Crystal	Space group	Theory	Result	expt.
TiMnRh<sub>4</sub>Al<sub>2</sub>	P4/mmm, #123	r2SCAN+rVV10	formation energy -0.99 eV per atom	-
InZrF5	P4mm	DFT (PBE)	crystal density 3.22 g/cm^3; energy above the convex hull of competing phases -28 meV per atom; E<sub>coh</sub> 5.19 eV per atom	-
2H-BaMnO<sub>3</sub>	P6<sub>3</sub>/mmc, #194	r2SCAN+U+rVV10	crystal density 5.93 g/cm^3; energy above the convex hull of competing phases 9 meV per atom	BaMnO3 (β, hexagonal, P63/mmc): density 6.11 g/cm³ (X-ray density)
MnFeAs	P-62m	r2SCAN meta-GGA	bulk modulus 84 GPa	-
tetragonal CaGd2TlN	P4/mmm	r2SCAN meta-GGA	cell volume per atom 23.1 Å³ per atom	-
CsAlF<sub>4</sub>	C2/c, #15	r2SCAN meta-GGA	crystal density 3.72 g/cm^3; energy above the convex hull of competing phases 39 meV per atom; E<sub>coh</sub> 4.91 eV per atom	-
Gd<sub>3</sub>O<sub>3</sub>N	Cmcm, #63	r2SCAN meta-GGA	cell volume per atom 14.8 Å³ per atom	-
BaPb2TeO6	R-3	r2SCANh	cell volume per atom 16.6 Å³ per atom	-